We ran HSE06 on r²SCAN geometries on an O vacancy (charge +1; the missing O was bonded to 1 In and 2 Ga; nearest metals Ga at 1.8 Å, Ga at 2.0 Å, In at 2.3 Å, In at 3.3 Å and Ga at 3.5 Å) in amorphous oxide of In and Ga in the atomic ratio 1:2 (remark: not checked against measurements; a learned potential made the glass; it may ionize in a larger cell; this form is never the stable one in HSE06) and found that its standard deviation of the whole ESR pattern from In, Ga and H hyperfine splittings is 106.8 mT, its standard deviation of the whole ESR pattern from In, Ga and H hyperfine splittings (without the nucleus that adds most) is 33.3 mT and its participation ratio of the spin (as a share of a cell of about 180 atoms) is 0.031.